Computed values

Calculations on a surface Ru atom (bonded to O and 9 Ru, and to C of the adsorbate; 1.0 Å below the adsorbate-free surface's top heavy atom; one of 2 alike) beside the adsorbed product of the step ZnEt2 → ZnEt* + Et* on Ru(0001) slab with an ordered (2×2) overlayer of O adatoms in threefold hcp positions (¼ monolayer) (surface coverage 0.99 nm⁻²) with r2SCAN ΔSCF on r2SCAN+rVV10 geometries (remark: its lab check passed, but had no case like this; the product may have lower forms) yield a Ru 3d5/2 core-electron binding energy (CEBE) from E$_{F}$ on a scale anchored to one measured line of 280.20 eV, a ΔBE(Ru 3d5/2) vs. the substrate peak of 0.20 eV, a Ru 3d5/2 initial-state shift vs. the substrate line of 0.20 eV and a ΔBE_final(Ru 3d5/2) vs. substrate peak of 0.00 eV.